Calculated properties

1. thermal ALD of Rh on Rh(211) using CpRh(COD) and CH3OH, doses: 10 Pa for 2 s then 100 Pa for 10 s, with 5 s purges, cod: 1,5-cyclooctadiene: a mean-field microkinetic model on r2SCAN+rVV10//rev-vdW-DF2 (worse than guessing on published processes) (remark: this model missed its lab check; every site acts as a step edge in the model; the precursor already loosens a ligand as it lands; the model has no sink for the precursor's carbon, so any that stays limits growth; the slab's lower magnetic state isn't used; no growth of Rh, with solid C favoured; that may be false, as this functional puts deposition too far uphill) net Rh growth per cycle (100 °C) 0.00 atoms/nm², net Rh growth per cycle (200 °C) 0.00 atoms/nm², net Rh growth per cycle (300 °C) 0.00 atoms/nm², net Rh growth per cycle (400 °C) 0.00 atoms/nm²
2. [RhCl(CO)2]2/SiH4 thermal ALD process for RhSi on Si-terminated RhSi(011) (MnP type, b < a < c setting), doses: 10 Pa for 2 s then 100 Pa for 10 s, with 5 s purges: a mean-field microkinetic model on rev-vdW-DF2 (worse than guessing on published processes) (remark: this model missed its lab check; growth from the precursor alone may be false; the model has no sink for the precursor's carbon, so any that stays limits growth; some by-products' volatility is assumed; saturation is unsure, as dense layers rebuild the surface; self-limited growth; the amount may depend on the film's assumed reach) net Rh growth per cycle (300 °C) 27 atoms/nm², net Si growth per cycle (300 °C) 36 atoms/nm²